At the r2SCAN level, AlIn<sub>2</sub>N<sub>6</sub>Sc<sub>3</sub> (Cm) shows an average distance from In to its 6 nearest neighbors of 2.280 Å and an average distance from Al to its 6 nearest neighbors of 2.159 Å.